Task: estimate the r²SCAN+D3(BJ) result for Au_Mg (site 2 of 2) in ordered Mg0.4Cd0.4Hg0.2S (P1) (1 in every 6 substituted).
Answer: theoretical widest gap in the density of states around EF 1.289 eV and theoretical ε(lowest unoccupied) − ε(highest occupied) 0.000 eV

Q: What does MACE-MPA-0 (machine-learned potential) give for SrHfPd2 (P4/mmm)?
A: The K0 is 66 GPa.

Q: What does r²SCAN+D3(BJ)-ATM give for neutral Va_Sc (site 3 of 3) in ordered YSc2.5In0.5N4 (C2/m) (32-atom simulation cell) (remark: doubtful: the moment doesn't fit the electron count, so bands are partly filled on this k-mesh)?
A: The net μ_spin per cell is 2.52 Bohr magnetons and the max. atomic spin moment ms is 0.589 Bohr magnetons.

Task: estimate the PBEsol result for Ru1 Sn1 Ti1 V1 (F-43m).
Answer: K0 180 GPa

Q: What does HSE06 give for ordered In0.2Ga0.8As0.4Sb0.6 (100) (I-4m2) (slab thickness = 6.4 Å)?
A: The theoretical E_gap is 0.34 eV.

Q: What does HSE06 give for Cu1 Si4 Ti4 (C2/m)?
A: The electronic DOS in a window of about ±0.2 eV centered on the Fermi energy is 0.336 states/eV per atom.

Q: What does PET-OMat-S (machine-learned potential) give for As_Te (site 1 of 4) in ordered Cd0.625Hg0.375Se0.5Te0.5 (Pm) (1 in every 8 substituted)?
A: The ΔE_sub is 1.27 eV.

Task: estimate the HSE06 result for F6 Na2 Th1 (10-10) (P321) (slab thickness = 10.4 Å).
Answer: avg. NN distance rNN 2.270 angstrom, slab thickness between the outermost nuclei 8.775 angstrom and minimum interatomic distance 2.214 angstrom

Q: What does N12 give for a film, in (101) orientation, of Nb1 Rh1 (thickness of about 11 Å, with substitution of the outermost Nb by Ta)?
A: The theoretical E_gap is 0.00 eV.

Task: estimate the r²SCAN-L result for Pb_Ge in Al1 C2 Ge1 Mo4 (P-6m2) (1 in every 4 substituted).
Answer: electronic DOS in a window of about ±0.4 eV centered on the Fermi energy 0.607 states/eV per atom

Q: What does HSE06 give for O_F (site 4 of 4) in F14 Sr4 Zn3 (P-62m) (1 in every 28 substituted)?
A: The theoretical widest gap in the density of states around EF is 4.835 eV, the net μ_spin per cell is 1 Bohr magnetons and the max. atomic spin moment ms is 0.529 Bohr magnetons.

Q: What does SevenNet-l3i5+D3(BJ) (machine-learned potential) give for a sheet of BaSe2O5 (C2/c) (2 layers)?
A: The cleavage energy Ecl is 0.43 J/m2.

Q: What does LDA give for C2 Ru1 (Pmmn)?
A: The electronic DOS in a window of about ±0.4 eV centered on the Fermi energy is 0.505 states/eV per atom.

Task: estimate the BEEF-vdW result for neutral In_Ti in In1 Pt1 Ti6 (Pm-3) (32-atom simulation cell).
Answer: electronic DOS in a window of about ±0.4 eV centered on the Fermi energy 1.233 states/eV per atom

Q: What does PBEsol give for Bi1 Br6 Cd1 Rb1 (P312)?
A: The cell volume per atom is 37.9 Å^3/atom.

Q: What does r2SCAN give for Ta_Ge in Ge1 Ni2 (P6_3/mmc) (1 in every 12 substituted)?
A: The electronic DOS in a window of about ±0.4 eV centered on the Fermi energy is 0.537 states/eV per atom.